Computed values

| Formula | Space group | Case | Functional | Result |
|---|---|---|---|---|
| alpha-N₄Si₃ | #159 | substitutional Pd on the Si site, Wyckoff 6c, CN = 4 (N), d_avg = 1.74 Å | r²SCAN | distance from the Pd atom to its nearest neighbour, N (charge -4) 2.06 Å; displacement of the Pd atom from the lattice site (charge -4) 0.74 Å |
| wurtzite GaN | - | substitutional Pd on the Ga site | r²SCAN | distance from the Pd atom to its nearest neighbour, N (charge -1) 2.14 Å; displacement of the Pd atom from the lattice site (charge -1) 0.20 Å; distance from the Pd atom to its nearest neighbour, N (charge -2) 2.12 Å; displacement of the Pd atom from the lattice site (charge -2) 0.43 Å |